DFT results

Formula; System; Method; Remark; Hf 4f binding-energy shift from gaseous HfF4 (Fermi-level reference for the solid, vacuum-level reference for the gas) [eV]
TiN(001)/HfO2(010)/TiN(001) heterostructure with HfO2 in the monoclinic phase; "Hf atom (bonded to 6 O at 1.99 to 2.26 Å and 1 N at 2.69 Å; 2.7 Å into the monoclinic HfO2(010) from the electrode's outer plane) in a stack"; LAK ΔSCF on r²SCAN geometries; "atoms' shifts narrowly missed their lab check; one small model of the interface; the stack has a lower, rebuilt form; a final state screened by an electron from the metal, up to 1 eV under the poorly screened one; the oxide's binding energies are probably too high"; -8.01